Within SevenNet-0 (machine-learned potential), tetragonal sodium cadmium chloride (Na3Cd2Cl7) (space group I4/mmm, #139) (remark: without LO-TO splitting) is found to have a highest zone-center phonon of 263 cm⁻¹.
Within DFT-HSE06, BaY2O4 (space group Cmcm) (on the lattice of BaLa2O4) (remark: without LO-TO splitting) is found to have a highest zone-center phonon of 486 cm⁻¹.
Within DFT-HSE06, tetragonal Cr-Fe-Al compound Cr3FeAl4 (space group P4/mmm, #123) (remark: not the ground state; doubtful; without LO-TO splitting) is found to have a highest zone-center phonon of 329 cm⁻¹.
Within DFT (LDA), TlScTe2 (space group R3m) (remark: without LO-TO splitting) is found to have a highest zone-center phonon of 243 cm⁻¹.
tetragonal V-Nb compound VNb2 (space group I4/mmm, #139) was studied in DFT-HSE06 (remark: without LO-TO splitting), where its highest zone-center phonon equals 204 cm⁻¹.
Within DFT-HSE06, rock-salt vanadium(IV) carbide (space group Fm-3m, #225) (remark: without LO-TO splitting) is found to have a highest zone-center phonon of 558 cm⁻¹.
Within PET-OMat-S (machine-learned potential), hexagonal lutecium (space group P6_3/mmc, #194) ((11-20) in-plane biaxial strain of +3%) (remark: without LO-TO splitting) is found to have a highest zone-center phonon of 102 cm⁻¹.
cubic strontium palladium telluride (SrPdTe) (space group F-43m, #216) (cell parameters taken from CaPdTe) was studied in DFT-r2SCAN (remark: without LO-TO splitting), where its highest zone-center phonon equals 173 cm⁻¹.
orthorhombic strontium zinc oxide (SrZn2O3) (space group Immm, #71) was studied in DFT-r2SCAN (remark: without LO-TO splitting), where its highest zone-center phonon equals 586 cm⁻¹.
tetragonal Hf-Mo-W-Co compound Hf6MoWCo4 (space group I4/mmm, #139) (cell parameters taken from Al6MoWCo4) was studied in DFT-PBEsol (remark: without LO-TO splitting), where its highest zone-center phonon equals 304 cm⁻¹.
tetragonal sodium indium gallium selenide (Na2InGaSe4) (space group I-4, #82) (external pressure of 0.5 GPa) was studied in DFT-PBEsol (remark: without LO-TO splitting), where its highest zone-center phonon equals 253 cm⁻¹.
Ge2Si3 (space group R3m) was studied in DFT-PBEsol (remark: without LO-TO splitting), where its highest zone-center phonon equals 483 cm⁻¹.
Within SOGGA, MgCdO2 (space group R3m) (at 8 GPa) (remark: without LO-TO splitting) is found to have a highest zone-center phonon of 621 cm⁻¹.
rhombohedral MgZn3SeTe3 (space group R3m, #160) was studied in DFT-r2SCAN (remark: without LO-TO splitting), where its highest zone-center phonon equals 268 cm⁻¹.
orthorhombic titanium zirconium nitride (TiZr2N) (space group Immm, #71) was studied in PET-MAD-S 1.6 (machine-learned potential) (remark: without LO-TO splitting), where its highest zone-center phonon equals 638 cm⁻¹.
trigonal aluminum tin telluride (AlSnTe3) (space group P-31m, #162) was studied in DFT (LDA) (remark: without LO-TO splitting), where its highest zone-center phonon equals 281 cm⁻¹.
Within DFT-PBEsol, Mg2SeTe (space group P4/mmm) (remark: without LO-TO splitting) is found to have a highest zone-center phonon of 247 cm⁻¹.
BeZn2STeSe (space group C2) was studied in DFT-PBEsol (remark: without LO-TO splitting), where its highest zone-center phonon equals 501 cm⁻¹.
monoclinic Mg2Zn2Se3Te (space group Cm, #8) was studied in DFT-r2SCAN (remark: without LO-TO splitting), where its highest zone-center phonon equals 305 cm⁻¹.
Within MACE-MPA-0 (machine-learned potential), tetragonal magnesium nickel oxide (MgNiO2) (space group I4_1/amd, #141) ((001) in-plane biaxial strain of +2%) (remark: not the ground state; without LO-TO splitting) is found to have a highest zone-center phonon of 444 cm⁻¹.
Within PET-OMAD-S (machine-learned potential), RhPSe (space group P213) (remark: without LO-TO splitting) is found to have a highest zone-center phonon of 375 cm⁻¹.
Within DFT-HSE06, Sn2S (space group P63/mmc) (remark: without LO-TO splitting) is found to have a highest zone-center phonon of 150 cm⁻¹.
TaNbC (space group Fmmm) was studied in HISS+SOC (remark: without LO-TO splitting), where its highest zone-center phonon equals 519 cm⁻¹.
Within DFT-PBEsol, orthorhombic InAl3AsSb3 (space group Amm2, #38) (remark: without LO-TO splitting) is found to have a highest zone-center phonon of 337 cm⁻¹.
tetragonal calcium silver indium selenide (Ca2AgInSe4) (space group I-42m, #121) was studied in DFT-PBEsol (remark: without LO-TO splitting), where its highest zone-center phonon equals 221 cm⁻¹.
Within DFT-r2SCAN, orthorhombic hafnium zirconium nitride (Hf2ZrN) (space group Immm, #71) (remark: without LO-TO splitting) is found to have a highest zone-center phonon of 553 cm⁻¹.
Within DFT-PBEsol, rhombohedral Ga3AlBSb5 (space group R3m, #160) (remark: without LO-TO splitting) is found to have a highest zone-center phonon of 536 cm⁻¹.
triclinic CoZnI3Br (space group P1, #1) was studied in rVV10 (remark: without LO-TO splitting), where its highest zone-center phonon equals 226 cm⁻¹.
Within DFT-r2SCAN, Rh3PtAl4 (space group Pmmm) (at 3 GPa) (remark: without LO-TO splitting) is found to have a highest zone-center phonon of 345 cm⁻¹.
Within DFT-r2SCAN, orthorhombic In3Ga2P4As (space group Imm2, #44) ((001) biaxial strain, ε∥ = -1.5%, ε⊥ = 0) (remark: without LO-TO splitting) is found to have a highest zone-center phonon of 365 cm⁻¹.
chalcopyrite CdSnSb2 was studied in PET-MAD-S 1.6+D3(BJ) (machine-learned potential) (remark: without LO-TO splitting), where its highest zone-center phonon equals 185 cm⁻¹.
NaInCl4 (space group I-4) was studied in DFT-PBEsol (remark: without LO-TO splitting), where its highest zone-center phonon equals 316 cm⁻¹.